First-principles data

Q: What does optB88-vdW give for lithium magnesium cadmium nitride (Li2MgCdN2) (R3m) (on the lattice of Li2MgZnN2)?
A: The theoretical electronic band gap is 0.90 eV.

Task: estimate the HSE06 result for Al2PAs (C2/m) (on the lattice of Ga2PAs).
Answer: theoretical electronic band gap 0.90 eV

Q: What does HSE06 give for cesium magnesium gold selenide (CsMgAuSe2) (Cmme) (on the lattice of CsMgAuTe2)?
A: The theoretical electronic band gap is 2.80 eV.

Q: What does HLE17 give for Mg8SeSTe6 (Pm) (-1% uniaxial strain along [010])?
A: The theoretical electronic band gap is 3.29 eV.